Computed values

| Formula | System | Method | Remark | Mean nearest-neighbour distance of oxygen [angstrom] | Shortest distance from O to an atom in its first coordination shell [angstrom] | max. O NN distance [angstrom] | Displacement of the O atom from its ideal lattice site [angstrom] | M_tot per dopant [Bohr magnetons] | Average nearest-neighbor distance of the replaced atom in the undoped crystal [angstrom] |
|---|---|---|---|---|---|---|---|---|---|
| P-4m2 InAlP₂ doped with 1.4×10^21 cm^-3 O on P sites (6.25% substitution) | ordered alloy, periodic array of neutral dopants, at the undoped r2SCAN lattice, site symmetry mm2 | DFT-r2SCAN | not checked against measurements | 2.359 | 1.785 | 2.933 | 0.70 | 0.99 | 2.463 |